{"formula": "lone Nb atom on a substrate-free pristine 1H-TaS2 single layer", "case": "where it lands", "xc": "rev-vdW-DF2", "remark": "the same calculation in r2SCAN+rVV10 missed its lab check", "distance from the sheet's mid-plane [Å]": 2.24}